formula; system; theory; remark; vertical defect level above the valence band edge of amorphous HfO2, charge state -1 to -2 [eV]; lattice relaxation energy following the vertical -1 → -2 transition [eV]; vertical defect level above the valence band edge of amorphous HfO2, charge state -2 to -1 [eV]; lattice relaxation energy following the vertical -2 → -1 transition [eV]; ΔQ = (Σ mi ΔR_i²)^½ between charge states -1 and -2 [amu^½ Å]
C replacing Hf near the interface of an amorphous HfO2 layer on amorphous SiO2; interface 2, depth 0.1 Å into a-SiO2, 7 oxygen neighbors; HSE06 hybrid DFT; "one site in one model; a metastable level; includes a wider rearrangement of the stack; not converged with the cell's size; this method missed its lab check; includes rebonding"; 5.41; 2.62; 0.55; 2.24; 28.1